{"compound": "orthorhombic Hf2NbAlC4 (hafnium niobium aluminum carbide)", "space_group": "Pmmm", "method": "PET-OMAD-S (machine-learned potential)", "E_form [eV per atom]": -0.51}
{"compound": "orthorhombic TiTaRuAl intermetallic", "space_group": "Pmmm", "method": "LDA", "remark": "doubtful: it relaxed to a cell whose proportions differ from the given one's by over 8%", "E_form [eV per atom]": -0.37}
{"compound": "tetragonal ZrHfN2O", "space_group": "I4mm", "method": "BEEF-vdW", "C33 [GPa]": 259.6, "C44 [GPa]": 19.13, "ν (Hill average)": 0.379, "longitudinal wave velocity of the polycrystalline aggregate [km s⁻¹]": 5.911, "polycrystalline shear wave velocity [km s⁻¹]": 2.608, "Debye temperature ΘD from the average sound velocity [K]": 335.8}
{"compound": "orthorhombic ordered Sn0.5Si0.5O2", "space_group": "Cmmm", "system": "[001], [010] shear strain component = +4.5%", "method": "rigid-ion Morse (force field)", "energy relative to the unstrained structure [meV per atom]": 2.528, "stress in shear [GPa]": 1.912}
{"compound": "HfSi3C4", "space_group": "R3m", "method": "LDA", "calculated direct band gap [eV]": 1.343}
{"compound": "rhombohedral ordered Sn0.25Ge0.75", "space_group": "R3m", "system": "+1% isotropic strain within the (0001) plane", "method": "r²SCAN", "length of lattice vector a [Å]": 4.222, "lattice parameter c [Å]": 20.42, "ρ [g/cm3]": 5.317, "average distance from each atom to its closest neighbor [Å]": 2.520, "minimum first-shell distance around Ge [Å]": 2.459, "maximum distance from Ge to its first-shell neighbors [Å]": 2.657}
{"compound": "orthorhombic AgC2N3 (silver dicyanamide)", "space_group": "Cmcm", "method": "MACE-MPA-0+D3(BJ) (machine-learned potential)", "remark": "doubtful: it relaxed to a cell whose proportions differ from the given one's by over 8%", "E_form [eV per atom]": 0.31}
{"compound": "rhombohedral Sn2Te3 (tin telluride)", "space_group": "R-3m", "method": "SCAN+rVV10", "electronic DOS in a window of about ±0.2 eV centered on the Fermi energy [states/eV per atom]": 0.483}
{"compound": "CdZn3Se2Te2", "space_group": "Pm", "method": "GGA-PBEsol", "hole effective mass (harmonic mean over directions) [m₀]": 0.175}
{"compound": "tetragonal HfAu5Al4 intermetallic", "space_group": "P4/mmm", "system": "using the HfIr5Al4 cell parameters", "method": "LDA (VWN)", "electronic DOS in a window of about ±0.2 eV centered on the Fermi energy [states/eV per atom]": 0.359}
{"compound": "orthorhombic Sn3Si2Ge", "space_group": "Imm2", "system": "-1% isotropic strain within the (001) plane", "method": "GFN1-xTB (tight binding)", "energy relative to the unstrained structure [meV per atom]": 1.445, "average in-plane stress (tensile positive) [GPa]": -0.842}
{"compound": "monoclinic In3Tl2P3S3", "space_group": "Pm", "method": "PET-OMAD-S+D3(BJ) (machine-learned potential)", "remark": "without LO-TO splitting", "ω_max(Γ) [1/cm]": 354}
{"compound": "Ga3NAs2", "space_group": "I-4m2", "method": "r²SCAN0", "calculated band gap Eg [eV]": 1.09}
{"compound": "trigonal TaTi2W3C3 (tantalum titanium tungsten carbide)", "space_group": "P3m1", "method": "AM05", "remark": "doubtful: it includes the strain energy of another functional's geometry", "E_form [eV per atom]": -0.46}
{"compound": "Y2HfO5", "space_group": "C2/c", "method": "r²SCAN+D3(BJ)-ATM", "remark": "doubtful: it includes the strain energy of another functional's geometry", "E_form [eV per atom]": -3.85}
{"compound": "monoclinic SnHf2Te3H6", "space_group": "Cm", "method": "GGA-PBEsol", "ρ [g/cm3]": 8.333, "average distance from each atom to its closest neighbor [Å]": 2.154, "length of lattice vector a [Å]": 6.236, "cell length b [Å]": 10.80, "lattice parameter c [Å]": 5.497, "lattice angle β of the conventional cell [deg]": 111.5}